Computed values

crystal & symmetry & method & remark & ΔH_mix relative to LiO (P63/mmc) and LiS (P63/mmc) [meV per atom] \\
\hline
Li₄S₃O & P3m1 & PBE & doubtful: the cell and its end members may not have kept one structure & 45.68 \\